{"compound": "GeN8Si3Sn2", "space_group": "Pm", "system": "+1.2% [001] uniaxial strain", "method": "r²SCAN", "longest distance from N to its first shell of neighbours [Å]": 2.023}
{"compound": "niobium molybdenum nitride NbMo3N4", "space_group": "P2/m", "system": "-1% [001] uniaxial strain", "method": "r²SCAN", "longest distance from N to its first shell of neighbours [Å]": 2.195, "mean transverse strain [%]": 0.273}
{"compound": "yttrium scandium indium nitride Y3ScIn2N6", "space_group": "Pmmm", "system": "(001) plane strained biaxially by +3%", "method": "r²SCAN", "longest distance from N to its first shell of neighbours [Å]": 2.453, "strain normal to the (001) plane [%]": -1.422}
{"compound": "Ge3N8Si3", "space_group": "C2", "system": "(001) plane strained biaxially by +0.8%", "method": "GGA-PBEsol", "longest distance from N to its first shell of neighbours [Å]": 1.871, "strain normal to the (001) plane [%]": -0.476}
{"compound": "yttrium scandium aluminum nitride YScAlN3", "space_group": "Imm2", "system": "at 12 GPa", "method": "GGA-PBEsol", "longest distance from N to its first shell of neighbours [Å]": 2.321, "change in volume [%]": -5.292}
{"compound": "HfZr3Ti2N6", "space_group": "Amm2", "system": "+3% biaxial strain in the (001) plane", "method": "r²SCAN", "longest distance from N to its first shell of neighbours [Å]": 2.334, "strain normal to the (001) plane [%]": -1.333}
{"compound": "AlB3N4", "space_group": "Pmm2", "system": "at 4.5 GPa", "method": "PBE+D3(BJ)", "longest distance from N to its first shell of neighbours [Å]": 1.582, "change in volume [%]": -9.024}
{"compound": "Hf2TiNbN4", "space_group": "Cmmm", "system": "+1% biaxial strain in the (001) plane", "method": "GGA-PBEsol", "longest distance from N to its first shell of neighbours [Å]": 2.268, "strain normal to the (001) plane [%]": -0.667}
{"compound": "yttrium scandium aluminum nitride Y2Sc3AlN6", "space_group": "C2/m", "system": "at 5 GPa", "method": "GGA-PBE", "longest distance from N to its first shell of neighbours [Å]": 2.387, "change in volume [%]": -2.562}
{"compound": "C2N3Nb5", "space_group": "Immm", "system": "(001) plane strained biaxially by -2.4%", "method": "GGA-PBE", "longest distance from N to its first shell of neighbours [Å]": 2.282, "strain normal to the (001) plane [%]": 2.474}
{"compound": "Nb2CN", "space_group": "C2/m", "system": "+4.5% uniaxial strain along [100]", "method": "r²SCAN", "longest distance from N to its first shell of neighbours [Å]": 2.467, "mean transverse strain [%]": -0.939}
{"compound": "zirconium vanadium nitride ZrV4N5", "space_group": "Immm", "system": "+2.4% [100] uniaxial strain", "method": "r²SCAN", "longest distance from N to its first shell of neighbours [Å]": 2.277, "mean transverse strain [%]": -0.690}
{"compound": "HfGe4SiN8", "space_group": "C2/m", "system": "-0.75% uniaxial strain along [001]", "method": "GGA-PBEsol", "longest distance from N to its first shell of neighbours [Å]": 2.110, "mean transverse strain [%]": 0.166}
{"compound": "ZrNbMo2N4", "space_group": "P2/m", "system": "-0.75% biaxial strain in the (001) plane", "method": "GGA-PBEsol", "longest distance from N to its first shell of neighbours [Å]": 2.256, "strain normal to the (001) plane [%]": 0.354}
{"compound": "tantalum niobium nitride TaNb2N3", "space_group": "P21/m", "system": "-2% [001] uniaxial strain", "method": "r²SCAN", "longest distance from N to its first shell of neighbours [Å]": 2.310, "mean transverse strain [%]": 1.026}